Calculated properties

- SnSiO3 (space group R-3): HSE E_f -2.20 eV per atom